Calculated properties

alpha-Ge, N–S defect pair (N_Ge–S_Ge) by DFT (r2SCAN) => pairing energy for (N_Ge-S_Ge)^+ from N_Ge^0 + S_Ge^+ (positive means attraction) 2.07 eV
ScInTe3 (Cmc2_1), vacant Sc site, at the allowed chemical potentials that minimize its formation energy by r2SCAN+rVV10 with HSE06 band edges (remark: further charges may be stable) => defect formation energy at the valence band maximum (q = +1) 1.63 eV, defect formation energy at the valence band maximum (q = 0) 1.89 eV, defect formation energy at the valence band maximum (q = -1) 2.12 eV, defect formation energy at the valence band maximum (q = -2) 2.64 eV, defect formation energy at the valence band maximum (q = -3) 3.04 eV
CrB4 (Pnnm), B vacancy diffusion, path: the easiest by r2SCAN on a learned potential's paths => E_mig 1.28 eV
Pt3Ge0.25Ga0.75 (I4/mcm), randomly mixed alloy by DFT (r2SCAN) => V/N 15.0 A^3/atom
Bi2TeO6 (P2_1/c), Sb substitutional on Te, Δμ from equilibrium with the host's decomposition products by r2SCAN with HSE06 band edges => midgap formation energy 0.68 eV
YNi2P2 (I4/mmm), (001) facet, top layer a half-occupied layer of Y, then P by DFT (r2SCAN) => workfunction 2.72 eV
Ni3Ti-type TiPt3 by DFT (r2SCAN) => formation energy -0.92 eV atom⁻¹
Sr6ScCr(BO3)6 (R-3) by r2SCAN+U => energy above the convex hull 0.0 meV/atom, ρ_calc 4.25 g/cm³